Computed values

compound	symmetry	system	method	result
tetragonal Cd1 Se4 Sn3	P4/mmm, No. 123	+3% shear deformation between [100] and [001]	HSE03	calculated E_gap 0.0 eV
rhombohedral Ca2 Cl1 P1	R3̄m, No. 166	-	DFT-PBEsol	calculated lowest direct band-gap energy E_dir 1.635 eV